compound	symmetry	system	functional	result	lab value
In2Ga4SeS5	Cc, monoclinic	-	r2SCAN+rVV10	mass density 4.37 g/cm^3; energy relative to competing phases 20 meV per atom; crystal binding energy relative to isolated atoms 3.68 eV/atom	-
yttrium nickel rhodium antimonide (Y3Ni2RhSb3)	Pnma, orthorhombic	-	DFT (r2SCAN)	mass density 7.68 g/cm^3; energy relative to competing phases 56 meV per atom; crystal binding energy relative to isolated atoms 4.84 eV/atom; electronic density of states at the Fermi level N(E_F) 0.29 per eV per atom	-
calcium tungsten nitride (CaWN2)	P63/mmc, hexagonal	-	DFT (r2SCAN)	mass density 9.33 g/cm^3; energy relative to competing phases -82 meV per atom; crystal binding energy relative to isolated atoms 6.00 eV/atom	-
CdV2O4(OH)2	Pnma, orthorhombic	-	r2SCAN+U	mass density 4.57 g/cm^3; energy relative to competing phases 32 meV per atom	-
cesium mercury chloride (CsHgCl3)	P32, trigonal	-	r2SCAN+rVV10	mass density 4.74 g/cm^3; energy relative to competing phases -10 meV per atom; crystal binding energy relative to isolated atoms 2.59 eV/atom	-
platinum zinc aluminum silicide (Pt5Zn2AlSi7)	R3m, rhombohedral	-	DFT (r2SCAN)	mass density 9.12 g/cm^3; energy relative to competing phases 20 meV per atom; crystal binding energy relative to isolated atoms 5.05 eV/atom; electronic density of states at the Fermi level N(E_F) 0.28 per eV per atom	-
TaN	Amm2	-	DFT (r2SCAN)	mass density 14.52 g/cm^3; energy relative to competing phases 24 meV per atom; crystal binding energy relative to isolated atoms 7.71 eV/atom; electronic density of states at the Fermi level N(E_F) 0.06 per eV per atom	TaN (hexagonal): density 14.36 g/cm³ (X-ray density); TaN (hexagonal, P-62m): cohesive energy 7.8 eV per atom (atomization enthalpy at 298 K, thermochemical cycle)
intermetallic ZrRu3Al2	Cmmm, orthorhombic	-	DFT (r2SCAN)	mass density 8.48 g/cm^3; energy relative to competing phases 13 meV per atom; crystal binding energy relative to isolated atoms 6.01 eV/atom; electronic density of states at the Fermi level N(E_F) 0.55 per eV per atom	-
TlVO3	Pbcm	-	DFT (r2SCAN)	mass density 6.05 g/cm^3; energy relative to competing phases 2 meV per atom; crystal binding energy relative to isolated atoms 5.16 eV/atom	density 6.09 g/cm³ (290 K)
barium beryllium boride (BaBe12B)	Fm-3c, cubic	-	DFT (r2SCAN)	mass density 2.94 g/cm^3; energy relative to competing phases 93 meV per atom; crystal binding energy relative to isolated atoms 3.79 eV/atom; electronic density of states at the Fermi level N(E_F) 0.24 per eV per atom	-
Co2NiPt3	Cmmm	-	DFT (r2SCAN)	mass density 15.82 g/cm^3; crystal binding energy relative to isolated atoms 5.33 eV/atom	-
CsCl-type rubidium bromide	-	-	r2SCAN+rVV10	mass density 4.06 g/cm^3; energy relative to competing phases -315 meV per atom; crystal binding energy relative to isolated atoms 3.14 eV/atom	RbBr (Fm-3m): cohesive energy 584 kJ/mol (heats of formation); RbBr (face-centred cubic, Fm-3m): density 3.35 g/cm³
potassium lanthanum vanadium oxide (K3La2V3O12)	C2/c, monoclinic	-	DFT (r2SCAN)	mass density 3.85 g/cm^3; energy relative to competing phases 12 meV per atom; crystal binding energy relative to isolated atoms 5.86 eV/atom	-
intermetallic CsPd2Sn	Pmmn, orthorhombic	-	DFT (r2SCAN)	mass density 6.46 g/cm^3; crystal binding energy relative to isolated atoms 3.44 eV/atom; electronic density of states at the Fermi level N(E_F) 0.434 per eV per atom	-
intermetallic TiRe24Ga4	I-43m, cubic	-	DFT (r2SCAN)	mass density 18.22 g/cm^3; energy relative to competing phases 52 meV per atom; crystal binding energy relative to isolated atoms 6.83 eV/atom; electronic density of states at the Fermi level N(E_F) 0.59 per eV per atom	-
calcium magnesium telluride (CaMgTe2)	Pnma, orthorhombic	-	r2SCAN+rVV10	mass density 4.57 g/cm^3; energy relative to competing phases 43 meV per atom; crystal binding energy relative to isolated atoms 3.69 eV/atom	-
strontium palladium oxide (SrPdO3)	P63cm, hexagonal	-	r2SCAN+rVV10	mass density 6.01 g/cm^3; energy relative to competing phases -13 meV per atom; crystal binding energy relative to isolated atoms 4.68 eV/atom	-
Sc5ZrN6	C2/m	-	DFT (r2SCAN)	mass density 4.83 g/cm^3; energy relative to competing phases -8 meV per atom; crystal binding energy relative to isolated atoms 6.73 eV/atom; electronic density of states at the Fermi level N(E_F) 0.13 per eV per atom	-
GaZr3Sn3NbTe4	C2, monoclinic	-	DFT (r2SCAN)	mass density 7.74 g/cm^3; energy relative to competing phases 79 meV per atom; crystal binding energy relative to isolated atoms 4.40 eV/atom; electronic density of states at the Fermi level N(E_F) 0.31 per eV per atom	-
SbTe2	P-3m1, trigonal	-	r2SCAN+D4	mass density 6.49 g/cm^3; energy relative to competing phases 68 meV per atom; electronic density of states at the Fermi level N(E_F) 0.68 per eV per atom	-
intermetallic HoScRe3Os	R3m, rhombohedral	-	DFT (r2SCAN)	mass density 15.06 g/cm^3; electronic density of states at the Fermi level N(E_F) 0.762 per eV per atom	-
sodium tin phosphide (NaSnP)	P63mc, hexagonal	-	r2SCAN+rVV10	mass density 3.80 g/cm^3; energy relative to competing phases -40 meV per atom; crystal binding energy relative to isolated atoms 3.11 eV/atom	-
hafnium digermanide	Pmmn, orthorhombic	-	DFT (r2SCAN)	mass density 9.91 g/cm^3; energy relative to competing phases 86 meV per atom; crystal binding energy relative to isolated atoms 5.10 eV/atom; electronic density of states at the Fermi level N(E_F) 0.34 per eV per atom	-
lithium actinium silver oxide (LiAc2AgO4)	P-1, triclinic	-	DFT (r2SCAN)	mass density 8.48 g/cm^3; energy relative to competing phases 51 meV per atom; crystal binding energy relative to isolated atoms 5.48 eV/atom	-
intermetallic Zr2Co3Al	P4332, cubic	-	DFT (r2SCAN)	mass density 7.29 g/cm^3; energy relative to competing phases 118 meV per atom; crystal binding energy relative to isolated atoms 5.19 eV/atom; electronic density of states at the Fermi level N(E_F) 0.80 per eV per atom	-
Ti8Ga4Ge12H	Cm, monoclinic	without spin polarization	DFT (r2SCAN)	mass density 6.60 g/cm^3; crystal binding energy relative to isolated atoms 4.30 eV/atom; electronic density of states at the Fermi level N(E_F) 0.299 per eV per atom	-
mercury beryllium telluride (HgBe2Te3)	Imm2, orthorhombic	-	r2SCAN+rVV10	mass density 6.41 g/cm^3; crystal binding energy relative to isolated atoms 2.99 eV/atom	-
Ag2SnSeS2	Cmc21, orthorhombic	-	r2SCAN+rVV10	mass density 5.26 g/cm^3; energy relative to competing phases 40 meV per atom; crystal binding energy relative to isolated atoms 3.39 eV/atom	-
D024 TiNi3	-	-	DFT (r2SCAN)	mass density 8.17 g/cm^3; energy relative to competing phases -98 meV per atom; crystal binding energy relative to isolated atoms 5.13 eV/atom; electronic density of states at the Fermi level N(E_F) 0.17 per eV per atom	-
scandium hafnium carbide (ScHf3C4)	I4/m, tetragonal	-	DFT (r2SCAN)	mass density 10.41 g/cm^3; energy relative to competing phases 46 meV per atom; crystal binding energy relative to isolated atoms 7.61 eV/atom; electronic density of states at the Fermi level N(E_F) 0.29 per eV per atom	-
GaAl15C4O16	Pm	-	DFT (r2SCAN)	mass density 2.88 g/cm^3; energy relative to competing phases 56 meV per atom; crystal binding energy relative to isolated atoms 6.13 eV/atom	-
PTO	R-3, rhombohedral	-	DFT (r2SCAN)	mass density 6.15 g/cm^3; energy relative to competing phases 20 meV per atom; crystal binding energy relative to isolated atoms 5.73 eV/atom	PbTiO3 (tetragonal, P4mm): density 7.999 g/cm³ (single crystal)